Computed values

| Compound | Space group | System | Functional | Remark | Result |
|---|---|---|---|---|---|
| PtAl | P213, #198 | unsupported 0.73-nm-thick nanosheet with (100) faces, made, 6 atomic planes, top and bottom Al/Pt-terminated and truncated 0.92 Å above the next Al/Pt plane, ordered N adatoms on the top face at a coverage of 4.2 nm⁻², 300 K, in-plane transport along the better-conducting <100> axis | RPBE on rescaled r2SCAN geometries | not checked against measurements | ballistic conductance per unit width for a Fermi level shift of -0.2 eV 3.18 G₀/nm; ballistic conductance per unit width for a Fermi level shift of -0.1 eV 3.02 G₀/nm; ballistic conductance per unit width for a Fermi level shift of +0.1 eV 3.70 G₀/nm; ballistic conductance per unit width for a Fermi level shift of +0.2 eV 2.91 G₀/nm |
| AuAl2 | Fm-3m, #225 | unsupported 1.73-nm-thick nanosheet with (111) faces, made, 15-atomic-layer slab, both surfaces Al-terminated, unrelaxed spacing of 0.87 Å to the subsurface Au layer, T = 300 K, transport along [10-1] | PBEsol on rescaled r2SCAN geometries | not checked against measurements | ballistic conductance per unit width for a Fermi level shift of -0.2 eV 13.7 G₀/nm; ballistic conductance per unit width for a Fermi level shift of -0.1 eV 14.2 G₀/nm; ballistic conductance per unit width for a Fermi level shift of +0.1 eV 13.7 G₀/nm; ballistic conductance per unit width for a Fermi level shift of +0.2 eV 12.7 G₀/nm |
| Mo3Si | Pm-3n, #223 | unsupported 1.41-nm-thick nanosheet with (100) faces, made, 11 atomic planes, top and bottom surfaces both Mo/Si-terminated, 300 K, in-plane transport along the more conductive <100> direction | PBEsol on rescaled r2SCAN geometries | not checked against measurements | ballistic conductance per unit width for a Fermi level shift of -0.2 eV 11.1 G₀/nm; ballistic conductance per unit width for a Fermi level shift of -0.1 eV 12.6 G₀/nm; ballistic conductance per unit width for a Fermi level shift of +0.1 eV 13.0 G₀/nm; ballistic conductance per unit width for a Fermi level shift of +0.2 eV 12.9 G₀/nm |
| Re | P63/mmc, #194 | unsupported 0.45-nm-thick nanosheet with (0001) faces, made, 2 atomic layers thick, [1-100] transport direction, T = 300 K | PBEsol + non-self-consistent spin-orbit coupling on rescaled r2SCAN geometries | not checked against measurements | ballistic conductance per unit width for a Fermi level shift of -0.2 eV 7.32 G₀/nm; ballistic conductance per unit width for a Fermi level shift of -0.1 eV 7.12 G₀/nm; ballistic conductance per unit width for a Fermi level shift of +0.1 eV 8.77 G₀/nm; ballistic conductance per unit width for a Fermi level shift of +0.2 eV 8.03 G₀/nm |
| Ta2Si | I4/mcm, #140 | unsupported 0.39-nm-thick nanosheet with (101) faces, made, 6-atomic-layer slab, both surfaces Ta-terminated, unrelaxed spacing of 0.34 Å to the subsurface Si layer, T = 300 K, transport along [1-1-1] | PBEsol on rescaled r2SCAN geometries | not checked against measurements | ballistic conductance per unit width for a Fermi level shift of -0.2 eV 3.42 G₀/nm; ballistic conductance per unit width for a Fermi level shift of -0.1 eV 2.98 G₀/nm; ballistic conductance per unit width for a Fermi level shift of +0.1 eV 2.16 G₀/nm; ballistic conductance per unit width for a Fermi level shift of +0.2 eV 1.99 G₀/nm |
| ScAl | Pm-3m | free-standing 0.24 nm thick (110) film, 1 atomic layer, 300 K, current along [1-10] | PBEsol on rescaled r2SCAN geometries | not checked against measurements; the relaxation wasn't fully converged | ballistic conductance per unit width for a Fermi level shift of -0.2 eV 2.81 G₀/nm; ballistic conductance per unit width for a Fermi level shift of -0.1 eV 2.52 G₀/nm; ballistic conductance per unit width for a Fermi level shift of +0.1 eV 1.84 G₀/nm; ballistic conductance per unit width for a Fermi level shift of +0.2 eV 2.08 G₀/nm |
| NbAs | I41md, #109 | unsupported 1.13-nm-thick nanosheet with (112) faces, made, 10 atomic layers thick, different top and bottom surfaces, ordered adsorption of N (3.2 atoms/nm²) on the Nb-terminated top only, conduction along [11-1] at 300 K | r2SCAN meta-GGA | not checked against measurements; magnetic here, unlike the bulk, perhaps spuriously; functionals differ widely on its moments; very sensitive to the Fermi level | ballistic-limit G/W 1.24 G₀/nm; ballistic conductance normalised to cross-sectional area 0.0848 ×10¹⁵ S/m²; ballistic conductance per unit area relative to bulk 2.85; conductivity ratio σ/σ_bulk assuming equal, constant relaxation times 1.37; majority-spin fraction of the ballistic conductance 81 %; ballistic conductance normalised by that of the bare film for the same transport direction 1.17 |
| OsAl | Pm-3m | free-standing 4.03 nm thick (110) film, 19 atomic layers, 300 K, current along [1-10] | PBEsol + non-self-consistent spin-orbit coupling on rescaled r2SCAN geometries | not checked against measurements | ballistic conductance per unit width for a Fermi level shift of -0.2 eV 46.3 G₀/nm; ballistic conductance per unit width for a Fermi level shift of -0.1 eV 44.9 G₀/nm; ballistic conductance per unit width for a Fermi level shift of +0.1 eV 42.8 G₀/nm; ballistic conductance per unit width for a Fermi level shift of +0.2 eV 40.6 G₀/nm |